Simulation summary

rev-vdW-DF2//r2SCAN+rVV10 predicts that bis(ethylcyclopentadienyl)ruthenium adsorbed on a full inhibitor layer of 1,3-dimethylimidazol-2-ylidene (bound by IMe + H* → C5H9N2*; 0.7 per nm²) on methylated amorphous SiO2 (a model of SiOCH), with 2.8 Si-CH3 and 1.4 OH per nm² (1.45 nm² cell) (remark: not checked against measurements; one patch of a glass that a learned potential made; the slab may have a lower form) has a ΔE_ads for the molecularly adsorbed state (negative = stable) of -0.84 eV.